First-principles data

r2SCAN+rVV10 gives W(NtBu)2(NMe2)2 adsorbed on fluorinated monoclinic HfO2(-111), with 18.3 F per nm² (coverage 0.57 per nm², intact) (remark: the surface is metastable, as it has a lower form; a bond of the surface opens) a shortest C(adsorbate)-Hf(surface) bond length of 2.81 Å, a shortest N(adsorbate)-Hf(surface) bond length of 2.13 Å, a largest-magnitude change in W-N bond length on adsorption (signed) of 0.172 Å and a largest-magnitude change in C-N bond length on adsorption (signed) of 0.085 Å.
rev-vdW-DF2 gives Hf/N-terminated HfN(100) with adsorbed CH3CCH (remark: the program warned about an electronic state) a shortest adsorbate-to-substrate C–Hf bond distance of 2.27 Å, a d(C–H) in the adsorbate of 1.11 Å and a maximum C-C bond length within the adsorbate of 1.51 Å.